Computed values

[DFT-r2SCAN] D022 tantalum trialuminide: rms Fermi velocity = 3.41 10⁵ m/s
[DFT-r2SCAN] cubic Y₂InAl [Fm3̄m, cubic]: total magnetic moment per atom = 0.00 μB/atom